Computed values

compound & case & theory & remark & common logarithm of the upper bound to the total one-step unimolecular thermal decomposition rate in s⁻¹ at 100 °C & common logarithm of the upper bound to the total one-step unimolecular thermal decomposition rate in s⁻¹ at 200 °C & common logarithm of the upper bound to the total one-step unimolecular thermal decomposition rate in s⁻¹ at 300 °C & common logarithm of the upper bound to the total one-step unimolecular thermal decomposition rate in s⁻¹ at 400 °C & lower-limit temperature for total one-step unimolecular decomposition at 0.01 s⁻¹ [°C] \\
\hline
gaseous Ru(C6H6)(tmm) & 10 Pa in 100 Pa of N2, tmm: trimethylenemethane & unimolecular rate theory on CCSD(T)//PBE0-D3(BJ) & the same calculation in ωB97M-V missed its lab check on main-group rates & -25.4 & -16.1 & -10.0 & -5.8 & 525 \\
gaseous NiI2 & 10 Pa in 100 Pa of N2 & unimolecular rate theory on CCSD(T)//PBE0-D3(BJ) & the same calculation in ωB97M-V missed its lab check on main-group rates; the program warned about an electronic state; spin-orbit coupling is treated only roughly & -19.8 & -13.5 & -9.5 & -6.6 & 680 \\
gaseous Pt(MeCp)(CH3)3 & 10 Pa in 100 Pa of N2 & unimolecular rate theory on ωB97M(2)//PBE0-D3(BJ) & the same calculation in ωB97M-V missed its lab check on main-group rates; faster routes may be missing & -13.3 & -6.5 & -2.1 & 1.0 & 300 \\
gaseous CoCp2 & 10 Pa in a N$_2$ background of 100 Pa & unimolecular rate theory on CCSD(T)//PBE0-D3(BJ) & the same calculation in ωB97M-V missed its lab check on main-group rates; a large T1 diagnostic; a ground state's spin is unsure & -38.6 & -26.2 & -18.1 & -12.4 & 720 \\